First-principles data

We ran PBE on ScNbN2O [Cmmm] (+2% uniaxial strain along [010], other dimensions held) and found that its avg. NN distance rNN is 1.973 Å, its shortest center-to-vertex distance in the Sc coordination polyhedron is 1.888 Å and its maximum distance from Sc to its first-shell neighbors is 1.888 Å.

When orthorhombic BiSb3SeTe5 [Imm2] is calculated with PBEsol, the maximum distance from Bi to its first-shell neighbors is 3.154 Å.

We ran LDA on hexagonal In3CoLu2 [P6_3/mmc] (ISPIN = 1) (remark: doubtful: it includes the strain energy of another functional's geometry) and found that its energy relative to the ferromagnetically initialized state is -0.32 meV per Co atom.

When monoclinic GeSi2N4 [Cc] (-3% biaxial (001) strain at constant perpendicular cell length) is calculated with GFN1-xTB (tight binding), the total energy per atom referenced to zero strain is 28.66 meV/atom and the mean in-plane stress σ∥ (positive = tensile) is -14.99 GPa.

We ran PET-MAD-S 1.6 (machine-learned potential) on tetragonal SnNbBa2O6 [P4/mmm] (biaxially strained by -0.75% in the (001) plane) and found that its V/N is 13.9 Å^3/atom.

When cubic ZrPbMg2O6 [Fm-3m] is calculated with PBE, the calculated Eg (direct) is 0.740 eV.

When AlTi2N MAX phase (biaxially strained by -1.6% in the (0001) plane) is calculated with PBE, the V/N is 12.9 Å^3/atom.

We ran PBEsol on In2Ga3TiSb6 [Pmm2] and found that its magnetic moment is 0.08 Bohr magnetons per atom.

We ran revTPSS on hexagonal FeTe [P6_3/mmc] (remark: doubtful: it includes the strain energy of another functional's geometry) and found that its ΔHf is 0.05 eV per atom.

We ran LDA on tetragonal Al4CuCo [I422] and found that its V/N is 13.5 Å^3/atom.

When HfSnO4 [P-4m2] is calculated with PBEsol (remark: doubtful), the lowest zone-centre optic mode frequency (negative when imaginary) is 37.41 cm⁻¹.

We ran PET-OMAD-S (machine-learned potential) on BaAl2ZrO6 [R32] (remark: without LO-TO splitting) and found that its highest phonon wavenumber at q = 0 (without LO–TO splitting) is 744 cm⁻¹.